Calculated properties

Crystal  Case  Functional  Remark  Total energy minus that of the polar structure [meV per 5-atom cell]
monolayer of In2S2Se adopting the α-In2Se3 structure, layer sequence Se–In–S–In–S from top to bottom  AbBaC-stacked polar form on its own relaxed lattice, the reference polar form having its fourfold metal below  r²SCAN  not checked against measurements  4.83